Simulation summary

formula & symmetry & system & functional & result & experimental value \\
\hline
Cd7ZnS4Te4 & R3m, No. 160 & +1% [0001] uniaxial strain & Stillinger-Weber (force field) & E(ε) − E(0) 0.683 meV per atom; axial stress under uniaxial loading (tensile positive) 0.775 GPa & - \\
hcp hafnium & - & - & PBE & average DOS within approximately ±0.2 eV of the Fermi level 0.794 states/eV per atom; mean Fermi speed 3.986 10⁵ m/s; polycrystalline shear modulus in the Voigt-Reuss-Hill approximation 55.73 GPa; VRH Young's modulus 142.8 GPa; C11 181.7 GPa; C12 72.37 GPa & shear modulus 54.2 GPa (hcp, 293 K), Young's modulus 136.31 GPa (294 K), C11 181.1 GPa (hexagonal, single crystal, 293 K), C12 74.7 GPa (hcp, single crystal, 73 K, contains 4.1 mass% Zr) \\
ordered AlSb0.75P0.25 & P-43m, No. 215 & - & r2SCAN & theoretical bandgap energy 1.18 eV & - \\
BaSiO3 (barium metasilicate) & Amm2, No. 38 & - & AM05 & volume 13.3 Å^3/atom & - \\